DFT results

## BaLu2F8 (space group No. 12)
DFT (r2SCAN) results
crystallographic density Dx: 7.15 g/cm³
energy above the lowest-energy combination of other phases: -17 meV per atom
E_coh: 5.99 eV atom⁻¹

## Cs2TlRhF6 (space group No. 225)
DFT (r2SCAN) results
crystallographic density Dx: 5.81 g/cm³
energy above the lowest-energy combination of other phases: -41 meV per atom
E_coh: 3.83 eV atom⁻¹

## Li8SrSi (space group No. 166)
DFT (r2SCAN) results
crystallographic density Dx: 1.31 g/cm³
energy above the lowest-energy combination of other phases: 82 meV per atom
E_coh: 1.97 eV atom⁻¹
density of states at the Fermi energy: 0.46 per eV per atom

## NaLiAg2Te2 (space group No. 26)
r²SCAN+rVV10 results
crystallographic density Dx: 5.88 g/cm³
E_coh: 2.95 eV atom⁻¹

## Li2MgPb (space group No. 216)
DFT (PBEsol) results
crystallographic density Dx: 5.08 g/cm³
density of states at the Fermi energy: 0.13 per eV per atom

## LaNbO4 (space group No. 4)
DFT (r2SCAN) results
crystallographic density Dx: 5.96 g/cm³
energy above the lowest-energy combination of other phases: 31 meV per atom
E_coh: 7.01 eV atom⁻¹
observed: LaNbO4 (monoclinic, C2/c): density 5.906 g/cm³ (powder, X-ray density, XRD unit cell)

## TlBiF4 (space group R-3m)
r²SCAN+rVV10 results
crystallographic density Dx: 7.53 g/cm³
E_coh: 3.78 eV atom⁻¹

## GaSeCl (space group P3m1)
DFT (r2SCAN) results
crystallographic density Dx: 3.79 g/cm³
energy above the lowest-energy combination of other phases: 5 meV per atom
E_coh: 3.23 eV atom⁻¹
observed: GaSeCl (phase not stated): density 3.54 g/cm³

## TiNiBe4 (space group No. 216)
DFT (r2SCAN) results
crystallographic density Dx: 4.10 g/cm³
energy above the lowest-energy combination of other phases: 86 meV per atom
E_coh: 4.35 eV atom⁻¹
density of states at the Fermi energy: 0.07 per eV per atom

## La4PSe3 (space group No. 221)
r²SCAN+rVV10 results
crystallographic density Dx: 6.12 g/cm³
energy above the lowest-energy combination of other phases: 15 meV per atom
E_coh: 5.77 eV atom⁻¹
density of states at the Fermi energy: 0.48 per eV per atom

## TbGaSb2 (space group No. 20)
r²SCAN+rVV10 results
crystallographic density Dx: 7.78 g/cm³
energy above the lowest-energy combination of other phases: 74 meV per atom
density of states at the Fermi energy: 0.19 per eV per atom

## CsV3O6(SeO3)2 (space group No. 173)
DFT (r2SCAN) results
crystallographic density Dx: 4.10 g/cm³
energy above the lowest-energy combination of other phases: -25 meV per atom
E_coh: 4.95 eV atom⁻¹